Simulation summary

ordered W₀.₅Mo₀.₅O₃ in P2₁, no. 4
functional: PBEsol
shortest distance from O to its first shell of neighbours: 1.735 Å
longest distance from O to its first shell of neighbours: 1.903 Å

ordered Hf₀.₅Zr₀.₂₅Ti₀.₂₅O₂ in P2, no. 3
functional: PBE
shortest distance from O to its first shell of neighbours: 1.973 Å
longest distance from O to its first shell of neighbours: 2.176 Å

RbKHgO₂ in I4mm, no. 107, +2.4% strain applied along the [001] axis
functional: PBE
remark: doubtful
shortest distance from O to its first shell of neighbours: 2.008 Å
longest distance from O to its first shell of neighbours: 2.011 Å

CrMo3O12 in Pm, +1% uniaxial strain along [010]
functional: rVV10
remark: doubtful
shortest distance from O to its first shell of neighbours: 1.579 Å

LiCuAg₆O₄ in C2, no. 5
functional: PBE
remark: doubtful: the cell's symmetry or starting geometry may have kept it from a lower structure
shortest distance from O to its first shell of neighbours: 2.029 Å
longest distance from O to its first shell of neighbours: 2.168 Å

ordered Na₀.₅Li₀.₅TiO₂ in C2/m, no. 12
functional: PBEsol
shortest distance from O to its first shell of neighbours: 2.030 Å
longest distance from O to its first shell of neighbours: 2.260 Å

GeSi2O6 in C2
functional: PBEsol
shortest distance from O to its first shell of neighbours: 1.633 Å

ordered Ge₀.₇₅Si₀.₂₅O₂ in C2/m, no. 12
functional: PBEsol
shortest distance from O to its first shell of neighbours: 1.787 Å
longest distance from O to its first shell of neighbours: 1.924 Å